{"compound": "trigonal ZrWNb2N4", "space_group": "P3m1", "method": "TPSS", "volume [Å³/atom]": 11.0}
{"compound": "orthorhombic Li3TaSe2Te2", "space_group": "Cmm2", "method": "MACE-MPA-0 (machine-learned potential)", "remark": "without LO-TO splitting", "highest zone-center phonon [cm-1]": 347}
{"compound": "tetragonal Ag2CuAsTe4", "space_group": "I-4", "system": "ε_biax = -1% in the (110) plane", "method": "DFT-PBEsol", "volume [Å³/atom]": 28.5}
{"compound": "monoclinic MgZnCdSe2Te", "space_group": "Cm", "method": "DFT-r2SCAN", "volume [Å³/atom]": 28.0}
{"compound": "tetragonal BaCrNiAs2", "space_group": "I-4m2", "method": "DFT (LDA)", "theoretical band gap [eV]": 0.00}
{"compound": "rhombohedral TiVC2", "space_group": "R-3m", "method": "r2SCAN-L", "resistivity times mean free path, ρλ (in the basal plane) [10⁻¹⁶ Ω m²]": 10.70, "resistivity times mean free path, ρλ (along c) [10⁻¹⁶ Ω m²]": 9.704}
{"compound": "BaZn2O3", "space_group": "Immm", "method": "DFT-PBEsol", "bulk modulus [GPa]": 128}
{"compound": "B2 CoHf", "space_group": "Pm-3m", "method": "WC", "remark": "not the ground state", "magnetic moment [μB/atom]": 0.45}